| compound | symmetry | theory | result |
|---|---|---|---|
| Zr4Os2N | Fd-3m | r2SCAN | signed spin polarisation of the current (majority +, minority −) 0.00 %; lowest plasma frequency ω_p along any direction 1.62 eV; largest principal plasma frequency 1.62 eV; ρλ product 48.8 10⁻¹⁶ Ω m²; best-axis ρλ product 48.8 10⁻¹⁶ Ω m²; (ρλ)_max (worst axis) 48.8 10⁻¹⁶ Ω m² |
| trigonal Ga2AgSc3 | P-3m1, No. 164 | r2SCAN | principal plasma energy ratio ħω_p,mid/ħω_p,max 1; α_sol (flat surface) 48 %; light transmittance τ_v of a layer of thickness 200 nm under daylight illumination 0.00 %; −Re(ε)/Im(ε) at a wavelength of 555 nm 0.00; reflectivity at 555 nm 49 %; ΔR between polarizations at 555 nm 0 points |